DFT results

tetragonal MoTi₅ in No. 123 by r²SCAN -> average DOS within approximately ±0.2 eV of the Fermi level 1.780 states/eV per atom
tetragonal GePtW in No. 129 by WC -> average DOS within approximately ±0.2 eV of the Fermi level 0.684 states/eV per atom
hexagonal InZn₃ in No. 194 by r2SCAN+SOC -> average DOS within approximately ±0.2 eV of the Fermi level 0.325 states/eV per atom
orthorhombic C₅Ta₂W₃ in No. 38 by HSEsol+SOC -> average DOS within approximately ±0.2 eV of the Fermi level 0.393 states/eV per atom
A15 AuV₃ by AM05 -> average DOS within approximately ±0.2 eV of the Fermi level 1.784 states/eV per atom
tetragonal CFe₂Ga₂Y in No. 123 by HSE -> average DOS within approximately ±0.2 eV of the Fermi level 0.267 states/eV per atom, modulus of rigidity (Hill average) 120.1 GPa, polycrystalline Young's modulus (Hill) 290.8 GPa, elastic stiffness coefficient c11 358.2 GPa, elastic stiffness coefficient c12 125.9 GPa, elastic stiffness coefficient c13 83.64 GPa
orthorhombic InIr₂Y₂ in No. 71 by SCAN -> average DOS within approximately ±0.2 eV of the Fermi level 0.654 states/eV per atom
rhombohedral Au₃GeSr₂ in No. 166, (0001) biaxial strain, ε = -0.75% by WC -> average DOS within approximately ±0.2 eV of the Fermi level 0.420 states/eV per atom
tetragonal As₂BiCsZn₄ in No. 123, pressure: 1 GPa by mBEEF -> average DOS within approximately ±0.2 eV of the Fermi level 0.077 states/eV per atom
cubic GeMo in No. 198 by AM05 -> average DOS within approximately ±0.2 eV of the Fermi level 0.726 states/eV per atom
rhombohedral PbS₂ in No. 166 by mTASK -> average DOS within approximately ±0.2 eV of the Fermi level 0.350 states/eV per atom
orthorhombic CN₂NbV₂ in No. 38, in the unit cell of NbMo₂CN₂ by GGA-PBEsol -> average DOS within approximately ±0.2 eV of the Fermi level 0.644 states/eV per atom, Drude plasma energy ħω_p averaged over directions 3.053 eV, direction-averaged ρλ 13.12 10⁻¹⁶ Ω m²
tetragonal AuTiZr₂ in No. 131 by MS-B86bl -> average DOS within approximately ±0.2 eV of the Fermi level 1.010 states/eV per atom
orthorhombic Cu₃Li in No. 25, in the unit cell of PdCu₃ by HSE -> average DOS within approximately ±0.2 eV of the Fermi level 0.257 states/eV per atom
cubic CdPd in No. 221, in the unit cell of PdIn by AM05 -> average DOS within approximately ±0.2 eV of the Fermi level 0.408 states/eV per atom
tetragonal Au₂PtTi in No. 123 by LDA -> average DOS within approximately ±0.2 eV of the Fermi level 1.453 states/eV per atom, avg. Fermi velocity vF 1.897 10⁵ m/s, spin polarization near the Fermi level 38.71 %, largest atomic spin magnetic moment 0.628 μ_B